{"compound": "a free-standing (100) film of 8 cation layers cut from rock salt (Fm-3m) AlN", "system": "2×2 cell, with 2 H2O taken up on each face per 32 Å² cell", "method": "LDA on r2SCAN+rVV10 geometries", "remark": "the same calculation in r2SCAN+rVV10 missed its lab check; it may have no barrier to the lower form; only metastable", "E_surf (mean of both faces, relative to the crystal and free H2O at 0 K) [J m-2]": -0.61, "average adsorption energy E_ads per H2O molecule, referenced to the clean slab (negative if favourable) [eV]": -2.355}